Simulation summary

Formula  Space group  Method  Result
FIn  Cmcm, No. 63  HSE  calculated least direct gap 1.25 eV; calculated band gap with spin-orbit coupling 1.22 eV
In2Mg3P4  P-42c, No. 112  r²SCAN  calculated least direct gap 0.58 eV
Ca2Cl3NaNi  P4/mmm, No. 123  HSE  calculated least direct gap 2.11 eV
Ca3Sc4O9  Amm2  HSE  calculated least direct gap 4.66 eV
Be3Te4Zn  P63mc, No. 186  HSE  calculated least direct gap 2.50 eV
As6Ca5Sn2  Pbam, No. 55  HSE  calculated least direct gap 0.90 eV
half-Heusler RhSbTi  -  HSE  calculated least direct gap 2.38 eV; calculated band gap with spin-orbit coupling 1.43 eV
Cs2O4SiSr  Pca21, No. 29  HSE  calculated least direct gap 5.24 eV
Sc2SeTe2  Fddd, No. 70  HSE  calculated least direct gap 0.84 eV
Ag2SiTe4Zn  I-4, No. 82  HSE  calculated least direct gap 1.52 eV; calculated band gap with spin-orbit coupling 1.30 eV
Na3O3Sb  I-43m, No. 217  HSE  calculated least direct gap 4.12 eV; calculated band gap with spin-orbit coupling 4.03 eV
Cs4Mo3Nb4O14  P-6, No. 174  HSE  calculated least direct gap 2.14 eV